Calculated properties

* t-ZrO2 (112) slab in vacuum (P42/nmc, 8 cation layers), indexed on a 3.6 × 3.6 × 5.2 Å cell, in-plane lattice relaxed, with areas as cut, bare: PBEsol on r²SCAN+rVV10 geometries (remark: not checked against measurements; the film left that phase as it relaxed, and what it became depends on the search) slab energy in excess of the bulk crystal divided by the total area of both surfaces 0.948 J/m2, E_rel (reference: bulk monoclinic P21/c) 352.2 meV per cation